| Formula | Space group | System | Functional | Remark | Result |
|---|---|---|---|---|---|
| ScPb | P21/m | - | HSE06 | - | volume per atom 25.1 Å³/atom |
| FePt2Ni | P4/mmm, #123 | -0.75% uniaxial deformation along [001] | LDA | - | net magnetic moment μ 1.14 μB per atom |
| V3WAl2C2 | P3m1 | - | r2SCAN+SOC | - | volume per atom 12.2 Å³/atom |
| Mg2CdZn2S5 | R3m | - | PET-OMat-S (machine-learned potential) | - | elastic constant C44 18.22 GPa; Poisson's ratio (Hill) 0.333; aggregate compressional wave velocity VP 5.134 km/s; transverse elastic wave velocity in the polycrystal 2.571 km/s; Debye temperature from elastic constants 304.2 K |
| HfZr2Cu | P4/mmm, #123 | - | PBEsol | - | Poisson's ratio (Hill) 0.315; aggregate compressional wave velocity VP 4.457 km/s; transverse elastic wave velocity in the polycrystal 2.318 km/s; Debye temperature from elastic constants 287.8 K |
| NaGaGeO4 | I-4, #82 | - | r2SCAN | - | enthalpy of formation -2.00 eV per atom |
| Ti2TaAu | Ama2, #40 | - | r2SCAN | - | volume per atom 16.8 Å³/atom |
| SrCaHf2N4 | P4mm | - | r2SCAN+D3(BJ) | without LO-TO splitting | ω_max(Γ) 763 cm-1 |
| w-boron nitride | P63mc, #186 | sheared by +1.12% between the [1-100] and [11-20] axes | optPBE-vdW | - | energy relative to the unstrained structure 0.936 meV per atom; shear stress τ 4.417 GPa |
| AuLiCuPSe4 | I-4, #82 | +0.5% uniaxial deformation along [001] | SCAN0 | - | computed energy gap 2.33 eV |
| Ba2LaTaO6 | C2/m, #12 | - | r2SCAN+D3(BJ) | - | lowest zone-centre optic mode frequency (negative when imaginary) 64.72 cm-1; average high-frequency dielectric constant 4.319; static refractive index n(0) averaged over directions 2.078 |
| BaCa2Mg | P4/mmm, #123 | - | r2SCAN+SOC | - | density of states N(E) averaged over approximately EF ± 0.2 eV 1.248 states/eV per atom; average Fermi velocity 2.854 10⁵ m/s |
| Sr2AlO3H | I4mm | +3% biaxial strain in the (110) plane | HSE06 | - | computed energy gap 5.16 eV |
| ordered Mg0.8Zn0.2O | I4/mmm, #139 | - | PET-OMat-S (machine-learned potential) | - | arithmetic mean of the Voigt and Reuss shear moduli 103.6 GPa; polycrystalline Young's modulus (Hill) 254.1 GPa; elastic constant C11 307.4 GPa; elastic constant C12 51.94 GPa; elastic constant C13 104.2 GPa; elastic constant C33 260.1 GPa |
| ordered Ca2N2Se0.5S0.5 | C2, #5 | - | HISS | - | enthalpy of mixing ΔH_mix from the C2/c end members Ca2N2S and Ca2N2Se 3.823 meV per atom |
| Al4CN2O | I-42m, #121 | under an applied pressure of 6 GPa | TM | - | volume per atom 10.4 Å³/atom |